Calculated properties

Task: estimate the DFT (LDA) result for rhombohedral NiFe (10-10) (space group R-3m, no. 166) (film thickness 4.3 Å).
Answer: DOS near EF (about ±0.2 eV) 1.139 states/eV per atom, degree of spin polarisation around EF -70.18 % and largest atomic spin magnetic moment 2.936 μ_B

Task: estimate the DFT-PBE result for the (10-10) surface of Ti3CN2 (space group P-3m1) (5.2 Å film).
Answer: specific surface energy 2.96 J/m²

Q: What does PET-OMat-S (machine-learned potential) give for As incorporated on the Se sublattice in a sheet of gallium(II) selenide (GaSe) (substituted fraction x = 1/18)?
A: The substitutional energy is 1.23 eV.

Task: estimate the MACE-MPA-0 (machine-learned potential) result for orthorhombic GeHf₂O₆ (space group C222, no. 21).
Answer: ΔEf -2.89 eV atom⁻¹

Task: estimate the DFT (LDA) result for the (11-20) surface of In5NAs4 (space group R3m) (4.2 Å film).
Answer: computed smallest direct gap 1.365 eV

Q: What does DFT-PBEsol give for Ge5Sn3 (space group Pm)?
A: The DOS near EF (about ±0.4 eV) is 0.102 states/eV per atom.

Q: What does DFT-PBEsol give for monoclinic Ta₂Mo₂AsP₃ (010) (space group Cm, no. 8) (film thickness 8.3 Å)?
A: The WF is 4.70 eV.

Task: estimate the PBE+D3(BJ) result for a sheet of tetragonal Fe₂PBr (space group P4mm, no. 99) (3 ML) (remark: doubtful).
Answer: WF 5.42 eV

Q: What does HSE06@PBE give for tetragonal Al₃As₂Bi (100) (space group I-4m2, no. 119) (film thickness 10.4 Å)?
A: The electron affinity is 4.20 eV.

Q: What does DFT (r2SCAN) give for orthorhombic In₂Al₃P₅ (space group Imm2, no. 44)?
A: The computed E_gap is 1.57 eV.

Q: What does PBEsol+D3 give for As substituting for Te (site 1 of 2) in Cd3SSeTe (space group P1) (1 in 4) (remark: doubtful: it includes the strain energy of another functional's geometry)?
A: The substitutional energy is 0.95 eV.

Task: estimate the DFT-PBEsol result for cubic CsKS (110) (space group F-43m, no. 216) (film thickness 5.5 Å).
Answer: electron affinity 1.25 eV

Q: What does DFT-PBE give for Se incorporated on the P sublattice in orthorhombic SrHgPBr (space group Pmm2, no. 25) (substituted fraction x = 1/8) (remark: doubtful: the moment doesn't fit the electron count, so bands are partly filled on this k-mesh)?
A: The computed maximum bandgap in the neighbourhood of the Fermi energy is 0.514 eV and the computed E_LUMO − E_HOMO is 0.000 eV.

Task: estimate the optB88-vdW result for tetragonal hafnium titanate (HfTiO₄) (space group I-4m2, no. 119).
Answer: computed smallest direct gap 2.509 eV

Q: What does PW91 give for As substituting for Si (site 3 of 4) in SnGe2Si2 (space group Cm) (1 in 12)?
A: The computed E_LUMO − E_HOMO is 0.000 eV.

Task: estimate the hybrid DFT (HSE06) result for a sheet of monoclinic Mo₂S₃Se (space group P2₁/m, no. 11) (3 ML).
Answer: computed smallest direct gap 1.988 eV

Task: estimate the HSEsol result for trigonal Mg₃Zn₂CdO₆ (10-10) (space group P31m, no. 157) (film thickness 5.0 Å).
Answer: electron affinity 3.34 eV

Q: What does PET-MAD-S 1.6 (machine-learned potential) give for the (11-20) surface of In3P2As (space group P3m1) (6.4 Å film)?
A: The specific surface energy is 0.71 J/m².

Q: What does HSE06@PBE give for a sheet of triclinic Re₃Se₄Cl (space group P-1, no. 2) (2 ML)?
A: The E_vac − E_VBM is 6.67 eV.

Q: What does DFT (r2SCAN) give for monoclinic ZrTa₅C₆ (space group C2/m, no. 12)?
A: The DOS near EF (about ±0.4 eV) is 0.293 states/eV per atom.

Task: estimate the DFT-PBE result for YScGeSiO7 (space group P1).
Answer: effective mass of electrons 0.54 m_0

Q: What does AM05 give for TaN (space group P-62m) (remark: doubtful: it includes the strain energy of another functional's geometry)?
A: The ΔEf is -1.46 eV atom⁻¹.
In experiments on TaN (hexagonal), the formation enthalpy is -251 kJ/mol (298 K).

Task: estimate the DFT-PBE result for a (0001) slab of ruthenium metal (Ru) (film thickness 4.2 Å).
Answer: specific surface energy 2.53 J/m²

Task: estimate the DFT-PBEsol result for monoclinic InAlO₃ (space group Cm, no. 8).
Answer: ΔEf -2.24 eV atom⁻¹